- ordered Mg0.5Zn0.5Al2O4 (#119), indium substitutional on aluminum (In_Al), 1/8 substitution: GGA-PBEsol lattice parameter along the a axis 5.812 Å, unit cell dimension c 8.197 Å, ⟨d⟩ from the doped site to its 6 NNs 2.129 Å, volume change per atom 4.103 %
- ordered In0.75Ga0.25Te0.5Se0.5 (100) surface (#5), 12.2 Å thin film: HSE (remark: doubtful: the cells may differ in a second way, such as a distortion that only some of them made, so their differences needn't come from the stated change) ionization energy 5.32 eV